Simulation summary

DFT (r2SCAN) gives In on Hf's site next to interstitial H in monoclinic HfO2 (P21/c) (net spin 1 μB at charge -1 and 0 μB at charge -2, in a metastable form at charge -1) (remark: one charge is never the lowest (negative U); the pair isn't bound at some charges) a mass-weighted atomic displacement between the relaxed -1 and -2 charge states of 3.64 amu^½ Å and a ΔR_max between charge states -1 and -2 of 0.51 Å.
DD-r2SCAN predicts that the Hf_Si–V_N pair in beta-silicon nitride (P6₃/m) (on the N site with 3 Si neighbours at a mean 1.74 Å, net spin 0 μB at charge -1 and 1 μB at charge -2, in a metastable form at charge -1) has a mass-weighted atomic displacement between the relaxed -1 and -2 charge states of 1.53 amu^½ Å and a ΔR_max between charge states -1 and -2 of 0.08 Å.